First-principles data

| Formula | Space group | System | Theory | Remark | Substitution energy [eV] |
|---|---|---|---|---|---|
| monoclinic C₃Hf₅N₄Zr₂ | No. 8 | Ti-for-Zr substitution (Ti(Zr)) (next to 3 C and 3 N), site fraction 1/6 | r²SCAN | - | 0.4 |
| tetragonal Co₂LaPSi | No. 107 | C-for-P substitution (C(P)), site fraction 1/5 | HSE06 | doubtful | 2.4 |